Calculated properties

bilayer with molybdenum disulfide on top of MoTeSe
functional: r2SCAN+rVV10 with HSE06 band edges
remark: this method failed a lab check: barrier for holes
valence-band offset (MoTeSe minus MoS₂): 0.459 eV

CdPSe3 on MoS2
functional: r2SCAN+rVV10 with HSE06 band edges
remark: this method failed a lab check: barrier for holes
valence-band offset (MoS₂ minus CdPSe₃): 0.013 eV

bilayer with bismuth oxybromide on top of bismuth telluride
functional: r2SCAN+rVV10 with HSE06 band edges
remark: this method failed a lab check: barrier for holes
valence-band offset (Bi₂Te₃ minus BiOBr): 2.330 eV

bilayer with phosphorene on top of magnesium thioaluminate
functional: r2SCAN+rVV10 with HSE06 band edges
remark: this method failed a lab check: barrier for holes
valence-band offset (MgAl₂S₄ minus phosphorene): -0.558 eV

bilayer with WSSe on top of tungsten disulfide
functional: r2SCAN+rVV10 with HSE06 band edges
remark: this method failed a lab check: barrier for holes
valence-band offset (WS₂ minus WSSe): -0.607 eV

bilayer with Mo₀.₅W₀.₅Te₂ on top of PtTeS
functional: r2SCAN+rVV10 with HSE06 band edges
remark: unreliable, as it has next to no gap; this method failed a lab check: barrier for holes
valence-band offset (PtTeS minus Mo₀.₅W₀.₅Te₂): -1.059 eV

bilayer with germanium monosulfide on top of gallium(II) sulfide
functional: r2SCAN+rVV10 with HSE06 band edges
remark: this method failed a lab check: barrier for holes
valence-band offset (GaS minus GeS): -1.341 eV

MoTe2 on MgPSe3
functional: r2SCAN+rVV10 with HSE06 band edges
remark: this method failed a lab check: barrier for holes
valence-band offset (MgPSe₃ minus MoTe₂): -1.541 eV

bilayer with ZrSSe on top of WSi₂N₄
functional: r2SCAN+rVV10 with HSE06 band edges
remark: this method failed a lab check: barrier for holes
valence-band offset (WSi₂N₄ minus ZrSSe): 0.651 eV

GaSe on TeO2
functional: r2SCAN+rVV10 with HSE06 band edges
remark: this method failed a lab check: barrier for holes
valence-band offset (TeO₂ minus GaSe): -0.297 eV

PtSTe on TiNBr
functional: r2SCAN+rVV10 with HSE06 band edges
remark: unreliable, as it has next to no gap; this method failed a lab check: barrier for holes
valence-band offset (TiNBr minus PtSTe): -1.227 eV

ZrSeS on WSSe
functional: r2SCAN+rVV10 with HSE06 band edges
remark: this method failed a lab check: barrier for holes
valence-band offset (WSSe minus ZrSeS): 0.988 eV